First-principles data

crystal  case  functional  remark  molecular adsorption energy (negative if bound) [eV]
clean ruthenium (0001) surface  HfI4 adsorbed on a full inhibitor layer of (dimethylamino)trimethylsilane (bound by SiMe3(NMe2) → SiC5H14N* + ½ H2; 1.9 per nm²), A = 1.57 nm² per cell  rev-vdW-DF2//r²SCAN+rVV10  not checked against measurements  -0.38
a-SiO$_2$ (4.1 OH/nm²)  Mo(CO)6 adsorbed on a full inhibitor layer of butanoic acid (bound by nPrCOOH + OH* → C4H7O2* + H2O; 3.4 per nm²), A = 1.45 nm² per cell  r²SCAN+rVV10  not checked against measurements; one patch of a glass that a learned potential made; the slab has a lower form  -0.54
amorphous Si$_3$N$_4$ surface with 4.3 NH$_2$ nm⁻² and 4.3 NH nm⁻²  MoO2Cl2 adsorbed on a full inhibitor layer of CF3C2H4SH (bound by CF3C2H4SH + NH2* → C3H4SF3* + NH3; 3.4 per nm²), A = 1.16 nm² per cell  ωB97M-V//r²SCAN+rVV10  not checked against measurements; one patch of a glass that a learned potential made; the slab has a lower form  -0.56
clean tungsten (110) surface  Mo(CO)6 adsorbed on a full inhibitor layer of benzotriazole (bound by benzotriazole → C6H5N3*; 2.0 per nm²), less one molecule per cell,, A = 1.48 nm² per cell  rev-vdW-DF2//r²SCAN+rVV10  not checked against measurements  -0.40